When monoclinic Co15IrPt56 (C2/m, no. 12) is calculated with r²SCAN, the computed electronic band gap is 0.00 eV.